Formula; Symmetry; Functional; Spin moment of U [μB]
uranium tetraboride; P4/mbm; PBE0; 1.95